Formula & Symmetry & Case & experimental value & Theory & Result \\
\hline
GeHf5N8 & F-43m & - & - & PET-OMAD-S (machine-learned potential) & average volume per atom 12.5 Å3/atom \\
rock-salt CsF & Fm-3m & - & band gap = 10.0 eV & GW (G0W0@PBE) & theoretical band gap 8.22 eV \\
TiTa2V5C4 & P3m1 & -3% biaxial strain in the (0001) plane & - & MACE-MPA-0 (machine-learned potential) & average volume per atom 11.5 Å3/atom \\
GeSiN2O & Cc & - & - & rev-vdW-DF2 & average electron effective mass 0.42 m0 \\